First-principles data

NiFe (space group P-6m2), (11-20) surface, 8.6 Å film / PBE / density of states within about 0.2 eV of the Fermi level: 0.881 states/eV per atom / largest spin moment on one atom: 3.098 μB
intermetallic Li3Ga2 (space group R-3m), (0001)-oriented surface, 18.4 Å thin film / LDA / density of states within about 0.2 eV of the Fermi level: 0.362 states/eV per atom
indium antimonide (space group Pmmn), (010)-oriented surface, 8.8 Å thin film / LDA / density of states within about 0.2 eV of the Fermi level: 0.401 states/eV per atom
platinum telluride (PtTe) (space group R-3m), (10-11)-oriented surface, 10.1 Å thin film / PBEsol (remark: doubtful) / density of states within about 0.2 eV of the Fermi level: 0.526 states/eV per atom
intermetallic Be2Mn (space group P63/mmc), (10-10)-oriented surface, 10.7 Å thin film / PBE (remark: doubtful) / density of states within about 0.2 eV of the Fermi level: 0.768 states/eV per atom
nickel monosilicide, (001) slab, ~8 Å thick, outermost Si replaced by Ge / WC / density of states within about 0.2 eV of the Fermi level: 0.396 states/eV per atom
platinum digermanide (space group Pnnm), (001)-oriented surface, 5.8 Å thin film / PBEsol / density of states within about 0.2 eV of the Fermi level: 0.507 states/eV per atom
MgCuAs (space group P4/nmm) / PBE / density of states within about 0.2 eV of the Fermi level: 0.062 states/eV per atom
manganese selenide, (001) slab, ~10 Å thick, outermost Mn replaced by Zn / PBEsol / density of states within about 0.2 eV of the Fermi level: 0.387 states/eV per atom / spin polarisation near the Fermi level: 2.92 % / largest spin moment on one atom: 3.829 μB
intermetallic TiTa2 (space group P-3m1), (0001)-oriented surface, 11.3 Å thin film / PBEsol / density of states within about 0.2 eV of the Fermi level: 1.555 states/eV per atom
RuIrO4 (space group P-421m), (100) surface, 6.7 Å film / r2SCAN / density of states within about 0.2 eV of the Fermi level: 0.810 states/eV per atom
lutetium lanthanum telluride (LuLaTe6) (space group Amm2), 2D slab, 2 monolayers / PBE+D3(BJ) (remark: doubtful) / density of states within about 0.2 eV of the Fermi level: 0.255 states/eV per atom
platinum palladium silicide (PtPd5Si3) (space group Amm2), (010)-oriented surface, 5.6 Å thin film / r2SCAN / density of states within about 0.2 eV of the Fermi level: 0.275 states/eV per atom
tricopper antimonide, (100) slab, ~9 Å thick, outermost Cu replaced by Ag / LDA / density of states within about 0.2 eV of the Fermi level: 0.272 states/eV per atom
TaWSi4 (space group C2/m), (100) surface, 16.0 Å film / r2SCAN / density of states within about 0.2 eV of the Fermi level: 0.383 states/eV per atom
B2CTe (space group R3m), sheet, 1 layer / rVV10 / density of states within about 0.2 eV of the Fermi level: 0.194 states/eV per atom